amorphous SiO2 with 4.1 OH per nm², reaction O-H* + Ru(EtCp)2 → O-Ru(EtCp)* + EtCpH (Ru(EtCp)2 = bis(ethylcyclopentadienyl)ruthenium) at a full inhibitor layer of (3-aminopropyl)triethoxysilane (bound by APTES + H* → SiC7H18NO2* + C2H6O; 1.4 per nm²), less one molecule per cell,, 1.45 nm² cell / r2SCAN+rVV10 (remark: one patch of a glass that a learned potential made; the slab has a lower form) / TS bond length of the reacting H–C pair 1.45 Å / TS bond length of the reacting Ru–O pair 2.27 Å / TS bond length of the reacting O–H pair 1.17 Å / transition-state Ru···C separation, minimum of 5 reacting pairs 2.17 Å / longest reacting Ru–C distance at the TS (of 5) 2.95 Å